First-principles data

Within r²SCAN+rVV10, a top Hf atom (originally bonded to 6 F; already out on the surface, 6.3 Å from its lattice site) carrying 3 acnac (the surface has 3 F fewer; acnac = 4-iminopent-2-en-2-olate) on fluorinated monoclinic HfO2(-111) surface at a F coverage of 18.3 nm⁻² (reconstructed surface, 1.31 nm² cell) (remark: crowded by its periodic images; includes a rearrangement of the surface; the surface has many rebuilt forms, and lower ones may exist; the surface is metastable, as it has a lower form) is found to have a Bader charge of the Hf atom of 2.75 e, a total Bader charge of the ligands of -1.70 e, an outward displacement of the Hf atom of 0.07 Å, a length of the Hf atom's shortest bond to the surface of 2.17 Å and a number of the Hf atom's remaining bonds to the surface of 2.